First-principles data

Crystal & Space group & System & Functional & Remark & Result \\
\hline
Cs$_3$KS$_2$ & P$\bar{4}$m2, #115 & - & DD-r2SCANH & - & computed max. energy gap near E$_F$ 3.933 eV; computed occupied-unoccupied gap 3.933 eV \\
Nb2WMo2S10 & Cm & sheet, 1 layer & r2SCAN+D3(BJ) & - & average DOS within approximately ±0.2 eV of the Fermi level 0.324 states/eV per atom \\
KFe2Se3 & Cmcm & - & HSE06 & - & net magnetization 0.83 Bohr magnetons per atom \\
Zr$_4$IrGa & P4/mcc, #124 & neutral Zr-on-Ir antisite defect, 24-atom cell, μ$_i$ = μ$_i$(pure element) & r²SCAN & - & energy of formation 3.22 eV \\
MoSn$_3$S$_4$Te$_4$ & Cm, #8 & Se substitutional on Te (4-fold site), site fraction 1/8 & LDA & - & average DOS within approximately ±0.4 eV of the Fermi level 0.499 states/eV per atom \\
MgRh$_2$NiN & P4/mmm, #123 & neutral Ni vacancy, 30-atom cell, μ$_i$ = μ$_i$(pure element) & PBEsol & - & energy of formation 0.65 eV \\
Ga$_2$Al$_2$NP$_3$ (11$\bar{2}$0) & P3m1, #156 & 7.3-Å-thick slab & HSE06 & - & ionization potential 5.97 eV \\
Sc$_3$Zr (11$\bar{2}$0) & P$\bar{6}$m2, #187 & 9.8-Å-thick slab & PBEsol & - & work function φ 3.16 eV \\
Zr$_2$VN$_2$ & C2/m, #12 & - & PBEsol & - & E$_f$ -1.52 eV atom⁻¹ \\
Sc$_2$Ag & C2/m, #12 & - & PBEsol & - & computed bandgap energy 0.00 eV \\
Hf$_3$NbN$_4$ (11$\bar{2}$0) & R$\bar{3}$m, #166 & 6.3-Å-thick slab & r²SCAN & - & average DOS within approximately ±0.2 eV of the Fermi level 0.459 states/eV per atom \\
Au3InGaSb & P21/m & - & MACE-MPA-0 (machine-learned potential) & - & shear modulus (VRH average) 13.47 GPa; polycrystalline Young's modulus (Hill) 37.99 GPa; Voigt-Reuss-Hill Poisson ratio ν$_{VRH}$ 0.410; v$_L$ (polycrystal) 2.753 km/s; transverse acoustic velocity v$_T$ in polycrystalline form 1.076 km/s; Debye temperature from elastic constants 130.9 K \\
BaTeS$_3$ (001) & Pnma, #62 & 11.0-Å-thick slab & WC & - & computed bandgap energy 1.84 eV \\
In$_4$SnTe$_5$ (100) & I4/mmm, #139 & 8.8-Å-thick slab & optB88-vdW & - & average DOS within approximately ±0.2 eV of the Fermi level 0.471 states/eV per atom \\
MgHg$_2$Te$_3$ (010) & Cc, #9 & 6.9-Å-thick slab & MS-B86bl & - & ionization potential 4.97 eV \\
rock-salt CdO & - & As substitutional on O, site fraction 1/16 & r²SCAN & - & substitutional energy 4.83 eV \\
Zn3TeSe2 & I212121 & - & EV93 & - & median of the optical transition energies 4.317 eV \\
CoNi$_3$Si$_4$ (010) & Pmc2$_1$, #26 & 11.3-Å-thick slab & PBEsol & - & computed bandgap energy 0.00 eV \\
NbWCrMn & F$\bar{4}$3m, #216 & neutral Mn vacancy, simulation box of 32 atoms & SOGGA & - & average DOS within approximately ±0.4 eV of the Fermi level 0.582 states/eV per atom \\
MgGa$_2$ & - & (0001)-oriented film, thickness of about 10 Å, with substitution of the outermost Ga by Al & r²SCAN & doubtful & average DOS within approximately ±0.2 eV of the Fermi level 0.419 states/eV per atom \\
Sc$_6$Sn$_2$O & Fm$\bar{3}$m, #225 & - & LDA & - & computed bandgap energy 0.00 eV \\
Ti$_4$TaRu$_3$Al$_2$ & P4mm, #99 & - & PBEsol & without LO-TO splitting & maximum zone-center phonon frequency (no LO-TO splitting) 340 cm^-1 \\
Zr$_2$InN & P6$_3$/mmc, #194 & C substitutional on N, site fraction 1/8 & LDA & doubtful: it includes the strain energy of another functional's geometry & substitutional energy 2.19 eV \\
MgAg2TeSe4 & Imma & (110) surface, 11.1 Å film & BLYP & - & computed bandgap energy 0.00 eV \\